Simulation summary

Compound	Space group	System	Functional	Remark	Calculated band-gap energy [eV]	measured
Zn<sub>4</sub>HgMgS<sub>6</sub>	R3m	-	PBEsol	-	1.1	-
Pt<sub>3</sub>Cs<sub>2</sub>S<sub>2</sub>Se<sub>2</sub>	Fmm2	(001) in-plane biaxial strain of -2%	HSE06@PBE	-	2.4	-
Sn<sub>2</sub>GeSiO<sub>8</sub>	Cmmm	+2.4% strain along [001], no Poisson relaxation	PBEsol+D3(BJ)	-	0.8	-
Co3Pd	Imm2	-2.4% biaxial strain in the (010) plane	PBEsol	-	0.0	-
NbTaLuYO<sub>8</sub>	P2	-	PBEsol	-	3.5	-
cubic AlLaO<sub>3</sub>	-	(001) in-plane biaxial strain of +2.25%	r2SCAN	-	3.5	unstrained AlLaO3 (amorphous): band gap 5.6 eV
NiO2	I4/m	-	PBE+D3(BJ)	-	0.4	-
HfGaN<sub>2</sub>F	P-6m2	-	GW (G₀W₀@PBE)	-	2.4	-
BN	P63/mmc	-	PBE0@PBE	-	5.6	band gap 6.4 eV (hexagonal, approximate)
β-Si<sub>3</sub>N<sub>4</sub>	P6<sub>3</sub>/m	uniaxial [1-100] strain of -2%	PBE0@PBE	-	6.3	unstrained Si3N4 (amorphous): band gap 5.0 eV (approximate value)
Ti<sub>3</sub>HfO<sub>8</sub>	P-4m2	+4.5% shear deformation between [110] and [001]	PBEsol	doubtful: the cells may differ in a second way, such as a distortion that only some of them made, so their differences needn't come from the stated change	2.2	-
GaInSe<sub>2</sub>	P-6m2	-	HSE06@PBE	-	1.1	-
Zn<sub>2</sub>Mg<sub>5</sub>O<sub>7</sub>	C2/m	-	PBEsol	-	2.8	-
Hf<sub>2</sub>SrCaO<sub>6</sub>	P4/mmm	-	r2SCAN	-	4.3	-
Ru<sub>2</sub>B<sub>3</sub>	P6<sub>3</sub>/mmc	(0001) in-plane biaxial strain of -0.5%	r2SCAN	-	0.0	-
Pb<sub>5</sub>Na	P-42<sub>1</sub>m	-	LDA (VWN)	-	0.0	-